Calculated properties

When a C atom (in C9H17N2O3Zr; bonded to H, 2 C and Zr; C-C 1.38 to 1.42 Å, C-Zr 2.53 Å) of the adsorbed product of the step O-Zr(C5H5)(NMe2)2* + O3 → O-Zr(NMe2)2(C5H5O3)* (earlier: ZrCp(NMe2)3 binds at O-H and loses NMe2 as HNMe2) on α-cristobalite SiO2(101) with 4.9 single silanols per nm² (coverage 0.61 per nm²) is calculated with r2SCAN ΔSCF on r2SCAN+rVV10 geometries (remark: not checked against measurements; the product may have lower forms; less sure, as electrons probably drifted into a level that the hole pulls down), the C 1s binding energy shift with respect to C bonded to H, 2 C and Zr in the free CpZr(NMe2)3 molecule is 1.20 eV and the final-state (screening) part of the C 1s shift (relative to C bonded to H, 2 C and Zr in gaseous ZrCp(NMe2)3) is -0.48 eV.
We ran LDA on tetragonal (P42/nmc) ZrO2 with Al on 3.12% of the cation sites and V on 3.12% of the cation sites (stress-free, one quasi-random Zr30AlVO64 cell) (remark: not checked against measurements) and found that its calculated electronic band gap (counting any defect levels) is 2.46 eV.
We ran harmonic transition-state theory on rev-vdW-DF2 on the reaction Al(EtCp)(CH3)2* → Al(CH3)2* + (EtCp)* on Al/Ru-terminated RuAl(110) (remark: this method missed its lab check on barriers; an adsorbate's ring lies on the surface, and has nearly left its metal; further bonds break past the saddle) and found that its lg(k$_{fwd}$/s⁻¹) at 200 °C is 12.4, its lg(k$_{fwd}$/s⁻¹) at 300 °C is 12.7 and its lg(k$_{fwd}$/s⁻¹) at 400 °C is 12.9.
We ran HSE06 on Mn on Ga's site in wurtzite GaN (P63mc) (charge +1, spin 3/2, about Cs symmetry, nucleus: Ga with 4 N at 1.93 to 2.00 Å, 3.2 Å from the atom with the most spin, mean of 2 alike) and found that its ⁶⁹Ga quadrupolar coupling constant C$_Q$ is 16.5 MHz, its EFG asymmetry parameter η is 0.42, its integrated spin magnetization in the atom's Voronoi volume is 0.009 electrons, its PAW-sphere s spin population of the atom is 0.004 electrons and its spin-up minus spin-down p occupation in the atom's PAW sphere is 0.007 electrons.
We ran r2SCAN with semicore states on a Zn atom (bonded to 4 O at 1.92 to 1.97 Å) in amorphous In-Ga-Zn oxide (In:Ga:Zn = 3:1:1) (defect-free, quenched sample 5) (remark: such values missed their lab check; a learned potential made the glass; the sign means little, as η is near 1) and found that its C_Q (e²qQ/h) of ⁶⁷Zn is -8.0 MHz.
When Fe on Ga's site at the As core of the perfect 60° dislocation in GaAs (F-43m) (Burgers vector 1/2⟨110⟩, line along ⟨110⟩, glide plane (111), core structure: glide set, with a 5/7 ring and a single period, one defect per 16.0 Å of line) is calculated with r²SCAN (remark: this method missed its lab check in Si; includes the potential of a charged line, which depends on the cell), the defect–dislocation interaction energy at defect charge q = -1, with attraction counted as positive is 0.33 eV.
We ran r2SCAN+rVV10 on the reaction Si-N + H2 → Si-H + H-N of one molecule with one Si-N bond in Si$_4$O$_5$N$_2$ with an amorphous structure (at one 1.84 Å bond picked for a low transition state and for a low product, with the attacked Si bonded to 3 O and 1 N, and the leaving N to 3 Si at angles of 110° and 142° to the bond, in the product) (remark: a learned potential made the glass) and found that its q$_{Bader}$(attacked Si) is 3.13 e, its leaving N Bader charge is -1.99 e, its Bader charge on the attacking H atom of the molecule is -0.68 e and its net atomic charge of the transferred H from Bader analysis is 0.46 e.
When a C atom (in a molecule with no bond to the surface; bonded to O and W; one of 6 alike) of intact adsorbed W(CO)6 on amorphous InGaZnO$_4$ with 6.9 OH groups/nm² (coverage 0.86 per nm²) is calculated with HSE06 ΔSCF on r2SCAN+rVV10 geometries (remark: its lab check passed, but had no case like this; one small patch, and a learned potential made the glass; the surface is metastable, as it has a lower form), the E$_B$(C 1s) (adsorbate-free surface E$_{vac}$ = 0, calibrated to one experimental line) is 292.75 eV.
When an antiparallel GaSe-type InS/SnSe$_2$ heterobilayer (InS on top) in AbC/BaaB stacking (sites lettered from the bottom, anions in capitals, strained to a common lattice) is calculated with rev-vdW-DF2 (remark: not checked against measurements; sensitive to the choice of valence shells), the energy relative to AbC AccA stacking is 3.21 meV per unit cell and the van der Waals gap (distance between facing atomic planes) is 2.987 Å.
When an O atom (neighbours In at 2.22 Å (which has 6 O), In at 2.22 Å (5 O), In at 2.25 Å (6 O), In at 2.29 Å (5 O); 2.43 Å from the defect) at an O vacancy (charge +2; the missing O was bonded to 3 In; nearest metals In at 2.3 Å, In at 2.4 Å, In at 2.4 Å, In at 3.2 Å and In at 3.5 Å) in amorphous In-Zn oxide (In:Zn = 5:1) is calculated with r2SCAN with half a core hole (remark: such values missed their lab check; a learned potential made the glass), the O K-edge onset energy relative to that of the same atom in the defect-free cell is 0.06 eV and the shift in the center of gravity of the O K-edge absorption relative to the same atom without the defect is 0.04 eV.
When a surface Cu atom (bonded to 8 Cu, and to N of the adsorbate; level with the adsorbate-free surface's top heavy atom; one of 4 alike) beside reacted NF3 (split into FN (on Cu) and 2 × F (on Cu)) on bare Cu(100) (coverage 0.99 per nm²) is calculated with PBEsol ΔSCF on r2SCAN+rVV10 geometries (remark: its lab check passed, but had no case like this; other products may be lower), the Cu 2p3/2 BE (vs. E$_F$, one-point calibration to experiment) is 932.52 eV and the Cu 2p3/2 relative binding energy (substrate line set to zero) is -0.29 eV.
We ran HSE06 on Y$_{\mathrm{Zr}}$ in monoclinic O$_2$Zr (net spin 1 μB at charge 0 and 0 μB at charge -1) (remark: the same atoms are lower as another defect; the host also self-traps holes; from an extrapolated curve; such barriers missed their lab check, and real ones can be far lower) and found that its ΔE$_b$ for hole capture, q = -1 (classical, from potential energy curves along the configuration coordinate) is 0.07 eV and its hole capture barrier from Marcus theory (initial charge state -1) is 0.09 eV.
We ran HSE06 at r2SCAN's lattice on the V$_{\mathrm{Si}}$-F$_{\mathrm{i}}$ associate in 4H-CSi (4H polytype, charge -2, Cs symmetry, local vibrational mode: the only one, mainly a stretch of C-F) (remark: may lie within the host's longitudinal optical band) and found that its ν$_{harm}$ is 1040 cm⁻¹.
When the F-43m phase of BP with C-for-B substitution at 3.12% of the B positions (doping level 1.3×10²¹ cm⁻³) (periodic array of neutral dopants, at the undoped r2SCAN lattice, no spin-orbit coupling) is calculated with HSE06 on r2SCAN geometries (remark: this method missed its lab check; the Fermi level is uncertain), the E$_F$ − E$_{VBM}$ is 2.118 eV.
We ran binary-encounter-Bethe (BEB) theory on G0W0 levels//ωB97X-D3(BJ) on gaseous BHI (name: hydridoiodoboron) (remark: not checked against measurements) and found that its total cross section for ionization by electron impact at 70 eV is 7.86 Å², its total cross section for ionization by electron impact at 100 eV is 7.20 Å², its total cross section for ionization by electron impact at 200 eV is 5.23 Å², its total cross section for ionization by electron impact at 500 eV is 2.87 Å² and its total cross section for ionization by electron impact at 1000 eV is 1.69 Å².
We ran DD-PBE0 on HSE06 geometries on Ni$_{\mathrm{Ti}}$ in rutile O$_2$Ti (charge +2, spin 1, about Cs symmetry, nucleus: O with 3 Ti at 1.93 to 2.04 Å, 2.75 Å from the atom with the most spin) (remark: a lower, rearranged state exists; the ground state is unsure) and found that its ¹⁷O Fermi contact term is -4.30 MHz, its ¹⁷O anisotropic hfi parameter (A∥ − a)/2 is 2.62 MHz, its ¹⁷O quadrupole coupling constant is -1.59 MHz and its integrated spin magnetization in the atom's Voronoi volume is 0.057 electrons.